With HISS + one-dimensional multiphonon theory with HSE06 coupling, we obtain for a Nb-for-Zr substitution (Nb_Zr) in baddeleyite (ZrO2) (spin-polarized, total moment 1 μB at charge state 0 and 2 μB at charge state -1) (remark: from an extrapolated curve; such values missed their lab check badly, and real capture can be far faster) a σ_n(T = 300 K) for direct multiphonon capture of an electron at a defect of charge 0 of 4.1e-15 cm². With r2SCAN + one-dimensional multiphonon theory with HSE06 coupling, we obtain for the vacancy-Ba pair (V_O–Ba_Hf) in baddeleyite-type HfO2 (O site with Hf coordination number 3 and average bond distance 2.08 Å, supercell moment 1 μB for charge +1, 0 μB for charge 0) (remark: one charge is never the lowest (negative U); the host also self-traps holes; from an extrapolated curve; such values missed their lab check badly, and real capture can be far faster) a direct NMP hole capture cross section, 300 K, charge state 0 of 8.3e-16 cm². With HSE06 + one-dimensional multiphonon theory, we obtain for the vacancy-Si pair (V_Al–Si_Al) in AlN (net magnetization 2 μB (q = +2), 3 μB (q = +1), metastable geometry for q = +2) (remark: may be a broken-symmetry spin state; the spin is unsure; the pair isn't bound at some charges; the carrier changes its orbital on the way; such values missed their lab check badly, and real capture can be far faster) a direct NMP hole capture cross section, 300 K, charge state +1 of 2e-19 cm², a direct NMP hole capture cross section, 150 K, charge state +1 of 1.6e-20 cm², a direct NMP hole capture cross section, 450 K, charge state +1 of 7.8e-19 cm², a hole capture coefficient C_p at 300 K by direct multiphonon capture, initial charge state +1 of 1.9e-12 cm³/s and an apparent activation energy E_σ for hole capture at charge +1, from the cross-section near 300 K of 0.09 eV. With HSE06 + one-dimensional multiphonon theory, we obtain for the Ru interstitial (Ru_i) in Si (spin-polarized, total moment 1 μB at charge state +1 and 2 μB at charge state 0) (remark: from an extrapolated curve; other routes probably dominate; such values missed their lab check badly, and real capture can be far faster) a direct NMP hole capture cross section, 300 K, charge state 0 of 4.9e-18 cm², a direct NMP hole capture cross section, 150 K, charge state 0 of 3.6e-18 cm², a direct NMP hole capture cross section, 450 K, charge state 0 of 5.7e-18 cm², a hole capture coefficient C_p at 300 K by direct multiphonon capture, initial charge state 0 of 7.6e-11 cm³/s and an apparent activation energy E_σ for hole capture at charge 0, from the cross-section near 300 K of 0.01 eV. With HSE06 + one-dimensional multiphonon theory, we obtain for the N-Mg pair (N_O–Mg_Zn) in monoclinic ZnGaInO4 in P2/m, #10 (cation-ordered model, O sublattice site surrounded by 2 Ga + 2 Zn at 1.99 Å on average, spin moment 1 μB at charge +2 and 0 μB at charge +1, higher-energy local minimum at charge +1) (remark: one charge is never the lowest (negative U); the pair isn't bound at some charges; other routes probably dominate; such values missed their lab check badly, and real capture can be far faster) a σ_n(T = 300 K) for direct multiphonon capture of an electron at a defect of charge +2 of 1.4e-15 cm², a σ_n(T = 150 K) for direct multiphonon capture of an electron at a defect of charge +2 of 2.7e-15 cm², a σ_n(T = 450 K) for direct multiphonon capture of an electron at a defect of charge +2 of 9e-16 cm², a direct multiphonon electron capture coefficient at 300 K for the defect in charge state +2 of 3.2e-08 cm³/s and a thermal activation energy of σ_n near 300 K, electron capture at q = +2 of -0.03 eV.